Computed values

When CaFeP (P-6m2) is calculated with GGA-PBE, the ΔEf is -0.61 eV per atom.
When HfZrNiSi₂ (I-4m2) is calculated with GGA-PBE (remark: doubtful: it includes the strain energy of another functional's geometry), the ΔEf is -0.41 eV per atom.
We ran GGA-PBE on BiAlPAs (R3m) and found that its ΔEf is -0.11 eV per atom.
When WMo₂VTe₈ (Pm) is calculated with PBE+D3(BJ), the ΔEf is -0.23 eV per atom.
We ran DFT-LDA on NbReS4 (P-6m2) (remark: doubtful: it includes the strain energy of another functional's geometry) and found that its ΔEf is -0.87 eV per atom.
When TaMoPt₄Si₆ (Pm) is calculated with r²SCAN (remark: doubtful: it includes the strain energy of another functional's geometry), the ΔEf is -0.64 eV per atom.
We ran rev-vdW-DF2 on CuBiOCl₂ (Cmcm) and found that its ΔEf is -0.89 eV per atom.
We ran SevenNet-0 (machine-learned potential) on Zr₃N (P6₃22) and found that its ΔEf is -0.99 eV per atom.
When IrPt₃Ni₄Si₈ (Pm) is calculated with GGA-PBE (remark: doubtful: it includes the strain energy of another functional's geometry), the ΔEf is -0.54 eV per atom.
When Ag₄MnNi₃O₈ (R-3m) is calculated with PBE+U, the ΔEf is -0.91 eV per atom.
When PbSiC₂ (P3m1) is calculated with PET-MAD-S 1.6 (machine-learned potential), the ΔEf is 0.84 eV per atom.
We ran PET-OMat-S (machine-learned potential) on ordered Ta₀.₅Nb₀.₅N (P-6m2) and found that its ΔEf is -1.17 eV per atom.
We ran GGA-PBE on Sr₃Ni₈Sn₄ (P6₃mc) and found that its ΔEf is -0.31 eV per atom.
We ran PET-MAD-S 1.6 (machine-learned potential) on MoNbSe₄ (P-6m2) (remark: doubtful: it includes the strain energy of another functional's geometry) and found that its ΔEf is -0.84 eV per atom.
We ran GGA-PBEsol on Li₆CS (P-6m2) and found that its ΔEf is -0.28 eV per atom.
When Ge2SbGaTe5 (P3m1) is calculated with rVV10, the ΔEf is -0.11 eV per atom.